First-principles data

compound & space group & case & theory & remark & result \\
\hline
luzonite Ga0.75Al0.25As & P-43m & chromium dopant on a gallium site (Cr_Ga), ordered alloy & r2SCAN with HSE06 band edges & this method missed its lab check on levels & zero phonon line (hole capture at charge -1) 0.90 eV; relaxation energy (hole capture at charge -1) 0.13 eV; mean phonon energy (hole capture at charge -1) 23 meV; lower bound on the Huang Rhys factor (hole capture at charge -1) 5.5; classical barrier to nonradiative capture (hole capture at charge -1) 1.13 eV; emission width at 300 K (hole capture at charge -1) 0.20 eV \\
H2* → 2 H* on the (100) facet of CoSi, Co/Si-terminated and precovered with 8.5 Cl per nm² & - & A = 1.17 nm² & harmonic transition-state theory on optB88-vdW//rev-vdW-DF2 & the same calculation in rev-vdW-DF2 missed its lab check on clean surfaces' barriers; the surface itself rearranges & log10 of the forward rate constant in s⁻¹ (200 °C) 10.0; log10 of the forward rate constant in s⁻¹ (300 °C) 10.5; log10 of the forward rate constant in s⁻¹ (400 °C) 10.9; log10 of the backward rate constant in s⁻¹ (300 °C, per site at unit coverages) 11.5 \\
gaseous Ru(CH2CHCH2)2(cod) & - & cod: 1,5-cyclooctadiene & ωB97X-D3(BJ) & - & dipole moment 0.11 D \\
reaction MoCp2* + H* → Mo(Cp)* + CpH* on Si-terminated hexagonal MoSi2(10-11) & - & - & harmonic transition-state theory on optB88-vdW//rev-vdW-DF2 & the same calculation in rev-vdW-DF2 missed its lab check on barriers; the surface itself rearranges; the path may rise further; only an estimate, as no saddle converged & log10 of the forward rate constant in s⁻¹ (200 °C, per site at unit coverages) -1.3; log10 of the forward rate constant in s⁻¹ (300 °C, per site at unit coverages) 1.4; log10 of the forward rate constant in s⁻¹ (400 °C, per site at unit coverages) 3.2 \\
Y in place of Hf paired with a vacancy of O at the 180° domain wall on (100) in polar orthorhombic (Pca21) HfO2 & - & with the tetragonal pattern reversed and the polar layers in register, charge +1, defect at (0, 0, 0) and (-0.25, -0.25, -0.25) of the non-polar parent's cell, 3-fold O site, one defect per 51 Å² of wall & r2SCAN on r2SCAN+rVV10 geometries & not checked against measurements; the defect changes its form as the wall passes; uncorrected for its images' field, which can attract the wall & size of its energy difference between the two domains 0.739 eV \\
zinc selenide & F-43m & pure shear stress on the (111) plane in the [11-2] direction & DFT (r2SCAN) & - & strain normal to the plane (at 1.4% shear strain) 0.0 %; strain normal to the plane (at 3.5% shear strain) 0.0 %; strain normal to the plane (at 7% shear strain) 0.0 %; strain normal to the plane (at 10.5% shear strain) 0.0 %; strain normal to the plane (at 14% shear strain) -0.1 %; strain normal to the plane (at 17.5% shear strain) -0.2 % \\
BBr2OCH3 + CH3OH → BBr(OCH3)2 + HBr (gas-phase protonolysis) & - & - & ωB97M-V//ωB97X-D3(BJ) & - & Eckart tunneling factor at the highest transition state (100 °C) 1.1; Eckart tunneling factor at the highest transition state (200 °C) 1.1; Eckart tunneling factor at the highest transition state (300 °C) 1; Eckart tunneling factor at the highest transition state (400 °C) 1 \\
α-Al2O3 & R-3c & Ca on Al's site next to Zn on Al's site, charge -1, spin 1/2, about C1 symmetry, nucleus: Ca with 6 O at 2.08 to 2.34 Å, part of the defect, 4.11 Å from the atom with the most spin & hybrid DFT (HSE06) & the isotropic part lacks core polarization & isotropic ⁴³Ca hyperfine coupling a -11.1 MHz; axial ⁴³Ca hyperfine coupling b (A∥ = a + 2b) -3.43 MHz \\
aqueous silicon–hydrogen bond oxidation in the SiH(SiH3)2–H cluster model of Si with H2O2 as the oxidizer & - & 2 more waters included explicitly, 1 mol dm⁻³ etchant, oxidation proceeds stepwise & DLPNO-CCSD(T)/CBS//B3LYP-D4 plus ωB97M-V/SMD solvation & this method missed its lab check & Gibbs energy barrier at 25 °C (largest rise from the reactants or any minimum reached first) 144.2 kJ/mol; log10 of the Eyring rate per bond in s⁻¹ (25 °C, 1 mol/L of etchant) -12.5 \\
p(2×2) asymmetric-dimer reconstruction of clean Ge(100) & - & C atom (in C4H13N2Si; bonded to 3 H and N; one of 4 alike) of the adsorbed product of the step SiH(NMe2)3 → SiH(NMe2)2* + NMe2*, adsorbate coverage of 0.78 per nm² & r2SCAN+rVV10 & the product may have lower forms & bond length C-H 1.09 Å; bond length C-N 1.48 Å; height above the adsorbate-free surface's top heavy atom 2.0 Å \\
wet-etch step cleaving the Ge-H bond of Ge(SiH3)3-H (SiGe cluster model) with HF2⁻ and NH4⁺ in water & - & with 3 extra waters treated explicitly, 1 mol L⁻¹ preassembled etchant, direct pathway involving no adduct & B3LYP-D4/C-PCM & this method missed its lab check; ωB97M-V's barriers for Ge and SiGe are far above those from measured etch rates & Gibbs energy rise at 25 °C (between the two points that set ωB97M-V's barrier) 136.7 kJ/mol \\
wurtzite GaN & P63mc & interstitial Zn, charge +2 & PBEsol (partly with r2SCAN force constants) + T-matrix & not checked against measurements; the defect's scattering is probably a little low; a charged defect's resonance can depend on the cell's size & lowest resonant phonon-scattering frequency (sharp or broad, from the scattering phase shifts) 3.0 THz \\
tantalum diboride & P6/mmm & F_i diffusion, along [001], the slowest diffusion direction & RPBE + harmonic transition-state theory on rescaled r2SCAN geometries and vibrations & not checked against measurements; the real crystal is probably full of vacancies, unlike this ideal one; most of the impurity would be trapped at vacancies, so a measured diffusivity would be lower & log10 of the diffusivity in m²/s (100 °C) -19.9; log10 of the diffusivity in m²/s (400 °C) -13.6; log10 of the diffusivity in m²/s (800 °C) -10.7; activation energy of diffusion (Arrhenius slope at 400 °C) 1.05 eV; log10 of the diffusion prefactor D0 in m²/s (400 °C) -5.7 \\
α-cristobalite SiO2(101) with 4.9 single silanols per nm² & - & reaction B-O-H* + ZrCl4 → B-O-ZrCl3* + HCl (next cycle's ligand exchange; following O-H* + BCl3 → O-BCl2* + HCl and then O-BCl2* + H2O → O-BCl(OH)* + HCl and then O-BCl(OH)* + H2O → O-B(OH)2* + HCl; the grafted B is bonded to one O of the surface), 1.63 nm² cell & r2SCAN+rVV10 & - & highest occupied level of the slab (before the step, relative to vacuum) -8.05 eV; lowest unoccupied level of the slab (before the step, relative to vacuum) -1.42 eV; change in the cell's outward dipole (at the transition state, from the surface before the step) -0.48 e Å \\
F⁻-induced Ge–O bond scission in the SiGe model cluster GeH(SiH3)2-OH in water & - & explicit solvation by 3 further H2O, 1 mol dm⁻³ etchant, by an associative mechanism & ωB97M-V/SMD//B3LYP-D4 & this method missed its lab check & Gibbs energy of the reactant complex relative to the separated reactants (25 °C) 26.0 kJ/mol; Gibbs energy of the intermediate relative to the separated reactants (adduct, 25 °C) 42.0 kJ/mol; Gibbs energy of the product complex relative to the separated reactants (25 °C) 87.5 kJ/mol \\
non-crystalline Hf2Si2O5N2 & - & reaction Si-N + H2 → Si-H + H-N of one molecule with one Si-N bond, at one 1.74 Å bond picked as typical, with the attacked Si bonded to 1 O and 3 N, and the leaving N to 2 Si and 1 Hf at angles of 91° and 138° to the bond & PBE0-D3(BJ) on r2SCAN+rVV10 geometries & a learned potential made the glass; the attacked bond doesn't fully break & calculated gap of the cell at Γ (at the transition state) 4.84 eV; calculated gap of the cell at Γ (in the product) 4.79 eV \\